DFT results

non-crystalline InGaZnO4, O atom (bonded to 3 In and 1 Zn; 3.15 Å from the defect) at interstitial H (charge -1; as a hydroxyl; nearest metals Ga at 2.4 Å, In at 2.5 Å, In at 2.7 Å, In at 2.9 Å and In at 3.1 Å) by r2SCAN (remark: not checked against measurements; a learned potential made the glass; metals trap two of the electrons, and in HSE06 such forms are almost never as stable as charge +1; includes a lasting rearrangement of the glass; without the cell's charged background, about 0.2 eV higher per unit of positive charge; with the core hole its sign may differ) → initial-state contribution to the O 1s binding energy shift from the average over O atoms in the defect-free film -0.03 eV, O 1s BE shift (initial state only, same atom, defective minus pristine) -0.14 eV